crystal & system & theory & newly formed Si–Cl bond distance in the product state [Å] \\
\hline
α-cristobalite SiO₂(101) with a surface OCH₃ density of 4.9 nm⁻² & etch step (*O)3Si(OCH3) + HCl(g) → (*O)3SiCl + CH3OH(g) (HCl replacing OCH3), cell area 1.63 nm² & r²SCAN+rVV10 & 2.03 \\